Calculated properties

When orthorhombic FeGaO3 (Pna21) is calculated with r2SCAN+U (remark: without scattering by spins), the lattice thermal conductivity along the a axis at room temperature from the Boltzmann transport equation with r2SCAN+U is 6.21 W/mK, the κ_lat,b (300 K, BTE, r²SCAN+U) is 4.82 W/mK, the lattice thermal conductivity along the c axis at room temperature (BTE, r2SCAN+U) is 4.70 W/mK, the lattice thermal conductivity along the most conductive direction at room temperature (BTE, r2SCAN+U) is 6.21 W/mK and the orientation-averaged κph at room temperature with all elements monoisotopic (Boltzmann transport, r2SCAN with a Hubbard U correction) is 5.29 W/mK. When SrSCl (#71) is calculated with r2SCAN+U, the lattice thermal conductivity along the a axis at room temperature from the Boltzmann transport equation with r2SCAN+U is 5.40 W/mK, the κ_lat,b (300 K, BTE, r²SCAN+U) is 2.58 W/mK, the lattice thermal conductivity along the c axis at room temperature (BTE, r2SCAN+U) is 2.81 W/mK, the lattice thermal conductivity along the most conductive direction at room temperature (BTE, r2SCAN+U) is 5.40 W/mK, the MFP above which phonons contribute half of κL at room temperature from the Boltzmann transport equation with r²SCAN+U is 22.3 nm and the orientation-averaged κph at room temperature with all elements monoisotopic (Boltzmann transport, r2SCAN with a Hubbard U correction) is 3.62 W/mK. We ran r2SCAN+U on Li4Fe(P3O9)2·4H2O (#2) (remark: without scattering by spins) and found that its lattice thermal conductivity along the a axis at room temperature from the Boltzmann transport equation with r2SCAN+U is 1.63 W/mK, its κ_lat,b (300 K, BTE, r²SCAN+U) is 1.80 W/mK, its lattice thermal conductivity along the c axis at room temperature (BTE, r2SCAN+U) is 1.64 W/mK, its lattice thermal conductivity along the most conductive direction at room temperature (BTE, r2SCAN+U) is 1.95 W/mK and its orientation-averaged κph at room temperature with all elements monoisotopic (Boltzmann transport, r2SCAN with a Hubbard U correction) is 1.73 W/mK. When SrMnTeO6 (#149) is calculated with r2SCAN+U (remark: without scattering by spins), the lattice thermal conductivity along the a axis at room temperature from the Boltzmann transport equation with r2SCAN+U is 12.54 W/mK, the κ_lat,b (300 K, BTE, r²SCAN+U) is 12.54 W/mK, the lattice thermal conductivity along the c axis at room temperature (BTE, r2SCAN+U) is 5.77 W/mK, the lattice thermal conductivity along the most conductive direction at room temperature (BTE, r2SCAN+U) is 12.54 W/mK and the orientation-averaged κph at room temperature with all elements monoisotopic (Boltzmann transport, r2SCAN with a Hubbard U correction) is 10.41 W/mK. We ran r2SCAN+U on BeFe2O4 (Pnma) (remark: without scattering by spins) and found that its lattice thermal conductivity along the a axis at room temperature from the Boltzmann transport equation with r2SCAN+U is 8.14 W/mK, its κ_lat,b (300 K, BTE, r²SCAN+U) is 11.42 W/mK, its lattice thermal conductivity along the c axis at room temperature (BTE, r2SCAN+U) is 12.58 W/mK, its lattice thermal conductivity along the most conductive direction at room temperature (BTE, r2SCAN+U) is 12.58 W/mK and its orientation-averaged κph at room temperature with all elements monoisotopic (Boltzmann transport, r2SCAN with a Hubbard U correction) is 10.77 W/mK. We ran r2SCAN+U on WSi2O6 (C2/c) (remark: without scattering by spins) and found that its lattice thermal conductivity along the a axis at room temperature from the Boltzmann transport equation with r2SCAN+U is 5.39 W/mK, its κ_lat,b (300 K, BTE, r²SCAN+U) is 4.22 W/mK, its lattice thermal conductivity along the c axis at room temperature (BTE, r2SCAN+U) is 7.71 W/mK, its lattice thermal conductivity along the most conductive direction at room temperature (BTE, r2SCAN+U) is 7.71 W/mK and its orientation-averaged κph at room temperature with all elements monoisotopic (Boltzmann transport, r2SCAN with a Hubbard U correction) is 5.70 W/mK. When MoP2O7 (#5) is calculated with r2SCAN+U (remark: without scattering by spins), the lattice thermal conductivity along the a axis at room temperature from the Boltzmann transport equation with r2SCAN+U is 10.23 W/mK, the κ_lat,b (300 K, BTE, r²SCAN+U) is 4.43 W/mK, the lattice thermal conductivity along the c axis at room temperature (BTE, r2SCAN+U) is 9.64 W/mK, the lattice thermal conductivity along the most conductive direction at room temperature (BTE, r2SCAN+U) is 11.13 W/mK and the orientation-averaged κph at room temperature with all elements monoisotopic (Boltzmann transport, r2SCAN with a Hubbard U correction) is 7.95 W/mK. We ran r2SCAN+U on Cu2Al6O5(BO3)4 (#8) (remark: without scattering by spins) and found that its lattice thermal conductivity along the a axis at room temperature from the Boltzmann transport equation with r2SCAN+U is 3.60 W/mK, its κ_lat,b (300 K, BTE, r²SCAN+U) is 4.61 W/mK, its lattice thermal conductivity along the c axis at room temperature (BTE, r2SCAN+U) is 3.88 W/mK, its lattice thermal conductivity along the most conductive direction at room temperature (BTE, r2SCAN+U) is 4.61 W/mK and its orientation-averaged κph at room temperature with all elements monoisotopic (Boltzmann transport, r2SCAN with a Hubbard U correction) is 4.22 W/mK.